Calculated properties

| Crystal | Space group | Theory | Result |
|---|---|---|---|
| Mn2 Mo1 O6 Ti1 | P1, triclinic | r2SCAN+U | density ρ 5.14 g/cc |
| Rb6Ag2OS | Fm-3m | r2SCAN meta-GGA | volume per atom 41.9 Å3/atom |